Calculated properties

vapor-phase ligand metathesis of Al(CH₃)₂Cl with AlH₃ giving AlH(CH₃)Cl and AlH₂(CH₃) by collision-limit rate theory on PW6B95-D3(BJ)//ωB97X-D3(BJ) (remark: not checked against measurements; no saddle was found, and the real rate may be far lower; the pair may be trapped as a complex) → base-10 logarithm of an upper limit to the limiting high-pressure rate constant k∞ in cm³ molecule⁻¹ s⁻¹ at 100 °C -9.4, base-10 logarithm of an upper limit to the limiting high-pressure rate constant k∞ in cm³ molecule⁻¹ s⁻¹ at 200 °C -9.4, base-10 logarithm of an upper limit to the limiting high-pressure rate constant k∞ in cm³ molecule⁻¹ s⁻¹ at 300 °C -9.3, base-10 logarithm of an upper limit to the limiting high-pressure rate constant k∞ in cm³ molecule⁻¹ s⁻¹ at 400 °C -9.3
Ni₂Si(100) surface (Pnma), outer planes as cut: Ni/Si/Si/Ni at depths of 0.0/0.2/0.6/0.8 Å, axes: 5.0 × 3.7 × 7.0 Å by RPBE//rev-vdW-DF2 (remark: not checked against measurements) → work function Φ 4.5 eV; vs measured: Ni2Si (Pnma): work function 4.94 eV
HfSiO₄ (I4₁/amd), Ru_Hf defect by r²SCAN with HSE06 band edges → highest stable charge q 2 e, minimum stable charge q_min -4 e
B1 MgO, B_Mg defect, charge 0, spin 1/2, about C3v symmetry, nucleus: Mg with 6 O at 1.96 to 2.13 Å, 4.7 Å from the atom with the most spin, mean of 3 alike by DD-PBE0 on HSE06 geometries → e²qQ/h for ²⁵Mg -9.00 MHz, Voronoi spin population of the atom 0.003 electrons
adsorbate-free Mo(110) surface, ordered monolayer of the carboxylic acid C7H6O2 (R-COOH → RCOO* + ½ H2, R = phenyl), 2-molecule cell, 4.77 molecules/nm² by rev-vdW-DF2 (remark: not checked against measurements; a carboxylate has bent over, and binds through its carbon too) → reaction energy per molecule relative to the uncoated surface and gas-phase molecules (negative = favorable) -2.52 eV, area-normalized reaction energy with respect to the uncoated substrate and the vapor (negative values favorable) -12.0 eV/nm²
bare amorphous HfO₂ substrate, MoCl5 adsorbed on a full inhibitor layer of aniline (bound by aniline → C6H6N* + H*; 1.7 per nm²), less one molecule per cell,, surface cell area 1.19 nm² by r²SCAN+rVV10 (remark: not checked against measurements; includes a rearrangement of the surface; one patch of a glass that a learned potential made; the reference layer relaxed to a lower form) → adsorption energy for molecular (undissociated) adsorption, negative if favorable -3.32 eV
AlN (wurtzite), Hf content 6.25% of cation sites, compensating cation vacancies 2.08% of cation sites, (0001) film, -3% epitaxial strain, one Al₄₄Hf₃N₄₈ SQS supercell by r2SCAN (remark: not checked against measurements) → static relative permittivity εr normal to c at constant strain 7.98, κ33 (static, fixed strain) 9.51
an adlayer of atomic Cl on Al/Ru-terminated RuAl(110), 1.01 nm² cell by rev-vdW-DF2 → WF at 1.0 per nm² 4.98 eV, mean net charge per adsorbate from Bader analysis, coverage 1.0 per nm² -0.62 e, WF at 3.0 per nm² 4.97 eV, mean net charge per adsorbate from Bader analysis, coverage 3.0 per nm² -0.61 e, WF at 4.9 per nm² 5.09 eV, mean net charge per adsorbate from Bader analysis, coverage 4.9 per nm² -0.62 e
B4 ZnO, Ag_Zn defect, net spin moment: 2 μB for charge +1, 1 μB for charge 0 by HISS (remark: such values missed their lab check) → structural relaxation energy of the q = +1 state from the atomic positions of the q = 0 state 0.62 eV, HR factor, q = +1, starting at the q = 0 geometry 21, energy of the effective phonon mode at charge +1, 1D configuration coordinate for the +1/0 transition 23 meV, structural relaxation energy of the q = 0 state from the atomic positions of the q = +1 state 0.72 eV, HR factor, q = 0, starting at the q = +1 geometry 23, energy of the effective phonon mode at charge 0, 1D configuration coordinate for the +1/0 transition 25 meV
amorphous Ga₂O₃, O atom (bonded to 3 Ga; 3.15 Å from the defect) at an O vacancy (charge 0; the missing O was bonded to 3 Ga; nearest metals Ga at 1.6 Å, Ga at 1.6 Å, Ga at 3.0 Å, Ga at 3.1 Å and Ga at 3.8 Å) by r2SCAN (remark: not checked against measurements; a learned potential made the glass; with the core hole its sign may differ) → O 1s BE shift (initial state only) vs. mean O BE of the defect-free film 0.10 eV, initial-state chemical shift of the O 1s XPS binding energy from the same atom's defect-free value 0.07 eV
clean Si(001)-2×1, with one C atom in the nearest like top site that isn't bonded to the site, reaction AsH3(g) → AsH2* + H* (dissociative adsorption) at the two atoms of one dimer (bare Si and bare Si), 2.36 nm² cell by r²SCAN+rVV10 → length of the newly formed As-Si bond in the product 2.38 angstrom, length of the newly formed H-Si bond in the product 1.49 angstrom
densified SiO₂ glass, one H2 molecule, at rest in the lowest-energy site of one cell, centered 2.64 Å from the nearest atom of the pristine glass, shortest contact H–O 2.47 Å by r²SCAN+rVV10 (remark: the glass is a bond-switching model) → net charge of the molecule from Bader analysis 0.00 e, guest molecule bond length 0.745 angstrom, maximum atomic displacement of the glass 0.07 angstrom, host strain energy 0.01 eV
NP-LaPdSn, r2SCAN cell and atomic positions, with c > a > b by HSE06 + Boltzmann transport with a constant mean free path (remark: the same calculation in r2SCAN missed its lab check) → nH(295 K) from the magnitude of the mean Hall coefficient 2.35 ×10²² cm⁻³, carrier Hall mobility normalised to a mean free path of 1 nm at 295 K 1.26 cm²/Vs
freestanding (100)-oriented tetragonal ZrO₂ (P42/nmc) thin film with a thickness of 8 cation layers, indexed with a = 3.6 Å, b = 3.6 Å, c = 5.2 Å, coverage of 3 HCl per 37 Å² on each surface by r²SCAN+rVV10 (remark: not checked against measurements) → γ_surf (mean of both faces, relative to the crystal and free HCl at 0 K) -0.3 J/m^2, relative energy (references: bulk monoclinic P21/c and free HCl, 0 K) -34.8 meV per cation, bulk energy of the parent phase with respect to monoclinic P21/c bulk 60.9 meV per cation
a regular Ge-Ge bond near the interface of nitrided GeO2 on Ge(001), 1.1 Å into the Ge from interface 2, total charge 0, reaction: among the atoms of Ge-Ge + HF, a step that breaks Ge-Ge and F-H and forms Ge-H, Ge-H and Ge-F by HSE06 (remark: one path at one site in one model; not checked against measurements) → energy difference between final and initial states, E_f − Ei 0.76 eV
amorphous InZnO_x (In/Zn = 1/2), O atom (bonded to 1 In and 2 Zn; 3.82 Å from the defect) at interstitial H (charge +1; as a hydroxyl; nearest metals Zn at 2.4 Å, Zn at 2.6 Å, Zn at 2.6 Å, Zn at 2.6 Å and Zn at 2.7 Å) by HSE06 on r²SCAN geometries (remark: such values missed their lab check; a learned potential made the glass; the structure isn't a minimum in HSE06) → oxygen-17 quadrupolar coupling C_Q 3.15 MHz
gaseous VOBr3⁺, doublet, cation of: tribromooxovanadium by ωB97X-D3(BJ) → interatomic distance d(V-O) 1.517 angstrom, length of the shortest bond between central V and ligand Br 2.214 angstrom, maximum V–Br distance (central atom to ligand) 2.330 angstrom, smallest angle between two V–Br bonds at the same V atom 79 °, max. bond angle Br-V-Br 119 °, θ_min(Br–V–O) 111 °
amorphous InGaZnO4, Ga atom (bonded to 4 O; 3.55 Å from the defect) at an O vacancy holding one H (charge +1; as H on metal; the missing O was bonded to 2 In, 1 Ga and 1 Zn; nearest metals Ga at 1.7 Å, In at 2.4 Å, Zn at 2.6 Å, In at 2.8 Å and Zn at 3.2 Å) by r2SCAN (remark: such values missed their lab check; a learned potential made the glass) → ⁷¹Ga quadrupole coupling constant (C_Q) 12.7 MHz, quadrupolar asymmetry parameter ηQ 0.23
gaseous ZrCl3(NMe2) by PBE0-D3(BJ) → total dipole moment 3.64 D, HOMO eigenvalue -7.44 eV, calculated HOMO–LUMO gap 5.45 eV, zero-point energy (ZPE) 223.8 kJ mol⁻¹, S°_298 445 J/(mol K), harmonic vibrational frequency of the most intense IR band 409 cm-1
gaseous Mo(CO)5(OH2), name: aquapentacarbonylmolybdenum by ωB97M-V//ωB97X-D3(BJ) (remark: not checked against measurements; far from the other functionals) → ionization energy without geometry relaxation 7.60 eV, adiabatic ionisation energy 7.15 eV
O vacancy near the amorphous Al₂O₃/amorphous InGa₃Zn₂O₈ interface, 6.7 Å into the amorphous InGa3Zn2O8 from interface 2, total charge +2, reaction: H in the O vacancy + H on a nearby anion → the vacancy + H2 by HSE06 + transition-state theory with a kT/h prefactor (remark: one path at one site in one model; the reactants have a lower arrangement; not checked against measurements) → lg(kf/s⁻¹), ZPE-corrected, at 125 °C -1.1, lg(kf/s⁻¹), ZPE-corrected, at 400 °C 4.8
parallel bilayer of BN midway between Ab Bc and Ab Ca stacking, planes listed from the bottom, A/B/C for anions, doped via symmetric top and back gates, Fermi-Dirac smearing of 300 K, atomic coordinates frozen by rev-vdW-DF2 with spin-orbit coupling (remark: not checked against measurements) → electronic free energy relative to Ab Bc stacking with 3×10¹³ holes per cm² 3.22 meV per unit cell, electronic free energy relative to Ab Bc stacking with 1×10¹³ holes per cm² 3.89 meV per unit cell, electronic free energy relative to Ab Bc stacking with 0.3×10¹³ holes per cm² 4.10 meV per unit cell, electronic free energy relative to Ab Bc stacking with no carriers 4.17 meV per unit cell
CaGaGe (P6₃/mmc), r2SCAN-optimized geometry by r²SCAN with spin–orbit coupling + Boltzmann transport with a constant mean free path (remark: the same calculation in r2SCAN missed its lab check; the mean Hall coefficient's sign depends on the scattering that is assumed; so anisotropic that a polycrystal's value can lie far from the mean) → ordinary Hall coefficient for B ∥ a and ωcτ ≪ 1 at 295 K (RH < 0 for electrons) -14.1 ×10⁻¹⁰ m³/C, ordinary weak-field Hall coefficient at 295 K with the field along the c axis (negative for electron-like carriers) 18.8 ×10⁻¹⁰ m³/C, ordinary Hall effect (OHE) coefficient averaged over orientations at 295 K (weak field, negative for electrons) -3.14 ×10⁻¹⁰ m³/C
Ruddlesden-Popper phase Sr₅Ti₄O₁₃, (001) film at 0% biaxial strain, space group Ccce, the ideal Ruddlesden-Popper cell's axes a ≤ b by r²SCAN+rVV10 (remark: this method missed its lab check; functionals disagree on whether it's polar; r2SCAN+rVV10 missed a lab check of how strain shifts anatase's soft mode) → soft TO mode frequency for E ∥ a 48 cm-1, b-axis soft-mode frequency 48 cm-1, frequency of the c-polarised soft phonon 174 cm-1, soft-mode share of the a-axis lattice permittivity 0.41, fraction of the b-axis ionic permittivity due to the soft mode 0.41, ratio of the soft-mode dielectric strength to the ionic permittivity along c 0.13
hydroxylated bixbyite Y₂O₃(111) surface bearing 3.1 bridging OH/nm², after 2.1 OH/nm² were substituted by Cl, 1.94 nm² supercell by HSE06//r²SCAN+rVV10 → vacuum potential energy step change from the unmodified surface, relative to the deep-slab potential 1.31 eV
third transition state in the aqueous cleavage of the Si-As bond of Si(OH)3-AsH2 (a cluster model of arsenic-doped silicon) by HF2⁻, 3 further explicit waters, etchant at 1 mol/L, associative path; at this point: H transfer by ωB97M-V/SMD//B3LYP-D4 → partial charge on the central Si from IAO population analysis 1.99 e, partial charge on the leaving arsenic from intrinsic atomic orbital analysis -0.48 e
aqueous equilibrium C2H10N2²⁺ ⇌ C2H9N2⁺ + H⁺, ligand, in any protonation state: ethylenediamine by LC-ωPBE-D3(BJ)/SMD//B3LYP-D4 with no outer waters and a literature proton hydration energy (remark: the same calculation in ωB97M-V/SMD missed its lab check; the method's mean absolute error on like measurements is 3.8 log units) → pKa value at 25 °C 6.0
gas-phase reaction MoO2Cl2(PH3) → MoO2Cl2 + PH3 by PBE0-D3(BJ) (remark: this method missed its lab check) → BDE_298 26.0 kJ mol⁻¹, ΔrS(298 K, 1 bar) 144 J/(mol K)
GaAs(110), with one OH on each top Ga and one H on each top As, etch step *Ga + *AsH + HF(g) + HF(g) → *Ga-F + *AsH-H + HF(g) (HF splitting its H-F bond over Ga and AsH, with a second HF as the proton's relay), 1.35 nm² supercell by transition-state theory on r²SCAN+rVV10 (remark: not checked against measurements; the products lie above the transition state; the surface is metastable, as it has a lower form) → log10 k (k in s⁻¹) at 25 °C, starting from the adsorbed state -27.5, log10 k (k in s⁻¹) at 250 °C, starting from the adsorbed state -10.0, log10 k (k in s⁻¹) at 600 °C, starting from the adsorbed state -0.7
*HCHO → *HCO + *H on Mo₃Si(110) (Si-terminated) by harmonic transition-state theory on r²SCAN+rVV10//rev-vdW-DF2 (remark: the same calculation in rev-vdW-DF2 missed its lab check on barriers) → decadic logarithm of the forward rate coefficient in s⁻¹ at 200 °C 7.7, decadic logarithm of the forward rate coefficient in s⁻¹ at 300 °C 8.6, decadic logarithm of the forward rate coefficient in s⁻¹ at 400 °C 9.3, log10 of the site-normalized backward rate constant in s⁻¹ at unit coverages, 300 °C 11.6, log10 of the reactive uptake coefficient per gas-surface collision at T = 300 °C 0.0
aqueous ligand substitution [TaO(OH)₃(H₂O)₂] + CH₂O₂ → [Ta(CHO₂)(OH)₄(H₂O)] + H₂O, ligand, in any protonation state: formate by LC-ωPBE-D3(BJ)/SMD//B3LYP-D4 with no outer waters (remark: not checked against measurements, and ωB97M-V/SMD's mean absolute error on binding constants is 8.1 log units) → decimal logarithm of the equilibrium constant K at 25 °C 5.5
monoclinic (P21/c) ZrO2 with Y on 6.25% of the cation sites, compensating vacancies on 1.56% of the O sites and uncompensated vacancies on 3.12% of the O sites, stress-free, one quasi-random Zr30Y2O61 cell by HSE06 (remark: not checked against measurements) → calculated energy gap (counting any defect levels) 2.1 eV